Simulation summary

transition-state theory on RPBE//r2SCAN+rVV10 predicts that the reaction O-SnBr3* + NH3 → O-SnBr2(NH2)* + HBr (co-reactant's ligand exchange; following O-H* + SnBr4 → O-SnBr3* + HBr; the grafted Sn is bonded to one O of the surface) on OH-terminated α-cristobalite SiO$_2$(101) with 4.9 OH nm⁻² as single silanols (slab area 1.63 nm² per cell) (remark: r2SCAN+rVV10 missed its lab check on barriers) has a log10 of the rate constant of crossing the barrier in s⁻¹ (from the adsorbed state, 400 °C) of 3.9.